Formula & Space group & System & Functional & Remark & Result \\
\hline
orthorhombic CdSnO3 & Pnma & Bi replacing Cd, substitution level 1/8 & r2SCAN & doubtful & ΔE_sub 1.5 eV \\
tetragonal TaNbMnRu3 & I4/mmm & - & AM05 & doubtful: it includes the strain energy of another functional's geometry & E_f -0.2 eV atom⁻¹ \\